| formula | case | theory | result |
|---|---|---|---|
| Al(iPr2AMD)(CH3)2 adsorbed on CoAl(110) with mixed Al–Co termination | iPr-amd: N,N'-diisopropylacetamidinate | rev-vdW-DF2 | largest C-N bond length inside the adsorbate 1.52 Å; Al–N bond distance in the adsorbate 2.17 Å |
| Sc(CH3NCH2)(N(CH3)2) adsorbate on the Al/Sc-terminated (111) surface of Al3Sc | - | rev-vdW-DF2 | largest C-N bond length inside the adsorbate 1.47 Å; largest Sc-C bond length inside the adsorbate 2.74 Å; C–H bond distance in the adsorbate 1.15 Å |